First-principles data

With r2SCAN, we obtain for NbRh₂Cu₃Al₂ (P3m1, trigonal) an electronic density of states near the Fermi level (within about 0.2 eV) of 0.455 states/eV per atom.